Computed values

the first intermediate in the aqueous cleavage of the Si-Si bond of SiH(OSiH3)2-SiH3 (a cluster model of silicon's native oxide) by OH⁻ with N(CH3)4⁺, 3 further explicit waters, etchant at 1 mol/L, its parts already together, associative path; at this point: adduct by B3LYP-D4/C-PCM => Si-Si distance (bond to the leaving group) 2.353 Å
first transition state in the aqueous oxidation of the Si-Si bond of SiH(OSiH3)2-SiH3 (a cluster model of silicon's native oxide) by ClO⁻, 3 further explicit waters, etchant at 1 mol/L, multistep oxidation; at this point: Si-O forms by B3LYP-D4/C-PCM => Si-Si distance (bond to the leaving group) 2.338 Å, magnitude of the imaginary frequency 35 cm-1, Si-O distance (forming bond) 2.410 Å, angle between the forming bond and the bond to the leaving group 80 degrees
second transition state in the aqueous oxidation of the Si-Si bond of SiH-Si at a corner of a ten-atom cage cut from silicon and capped with H, as on a (111) face (a cluster model of silicon) by H2O2 with F⁻, 3 further explicit waters, etchant at 1 mol/L, its parts already together, multistep oxidation; at this point: Si-O forms, Si-Si breaks, O-O breaks and 4 H transfers by B3LYP-D4/C-PCM => Si-Si distance (bond to the leaving group) 2.508 Å, magnitude of the imaginary frequency 494 cm-1, Si-O distance (forming bond) 2.512 Å, angle between the forming bond and the bond to the leaving group 41 degrees
intermediate in the aqueous cleavage of the Si-Si bond of SiH(SiH3)F-SiH3 (a cluster model of silicon) by water (helped by NH3), 3 further explicit waters, etchant at 1 mol/L, associative path; at this point: adduct by B3LYP-D4/C-PCM => Si-Si distance (bond to the leaving group) 2.351 Å, Si-O distance (new bond) 1.784 Å, angle between the new bond and the bond to the leaving group 100 degrees
first intermediate in the aqueous cleavage of the Si-Si bond of SiH(OH)-Si on an edge of a ten-atom cage cut from silicon and capped with H, as on a (100) face (a cluster model of silicon) by NH2O⁻, 3 further explicit waters, etchant at 1 mol/L, associative path; at this point: adduct by B3LYP-D4/C-PCM => Si-Si distance (bond to the leaving group) 2.369 Å
second transition state in the aqueous oxidation of the Si-Si bond of SiH3-SiH3 (a cluster model of silicon) by HO2⁻, 4 further explicit waters, etchant at 1 mol/L, multistep oxidation; at this point: Si-O forms, Si-Si breaks, O-O breaks and H transfer by B3LYP-D4/C-PCM => Si-Si distance (bond to the leaving group) 2.469 Å, magnitude of the imaginary frequency 548 cm-1